DFT results

compound & symmetry & case & method & remark & result \\
\hline
ordered Zn$_{2.5}$Cd$_{0.5}$WN$_4$ & P1 & - & r2SCAN & - & m$_e$* 0.81 m_0 \\
RhIrO$_4$ & Cmmm & (100) surface, 9.6 Å thick & r2SCAN & doubtful: it includes the strain energy of another functional's geometry & surface energy σ 1.87 J m⁻² \\
SnSiO4 & Cmmm & (010) surface, 9.8 Å film & PBE & - & electron affinity 5.74 eV \\
Ti2N2ClBr & Pmm2 & atomically thin sheet, 1 layer & PBE+D3(BJ) & - & cleaving energy 0.28 J m⁻² \\